With r2SCAN+rVV10 with HSE06 band edges, we obtain for tetragonal HfO2(101) on top of β-PbF2(111) a band offset VBM(film) − VBM(substrate) of -0.01 eV.
Calculations on R-3m RbYS2(11-20) on I4/mmm Sr2ZnN2(001) with r2SCAN+rVV10 with HSE06 band edges yield a band offset VBM(film) − VBM(substrate) of -1.30 eV and a band offset CBM(film) − CBM(substrate) of 0.30 eV.
With r2SCAN+rVV10, we obtain for tetragonal CuGaSe2(101) on top of tetragonal CuInSe2(101) (remark: not checked against measurements) a band offset VBM(film) − VBM(substrate) of -0.04 eV and a band offset CBM(film) − CBM(substrate) of 0.52 eV.
With r2SCAN+rVV10, we obtain for tetragonal CdSnP2(100) on top of cubic CdS(100), lattice match 2 (remark: not checked against measurements) a band offset VBM(film) − VBM(substrate) of 1.21 eV and a band offset CBM(film) − CBM(substrate) of 0.53 eV.